Task: estimate the DFT-PBE result for BiPd2O4 (P42/mmc).
Answer: magnetic moment 0.00 μB per atom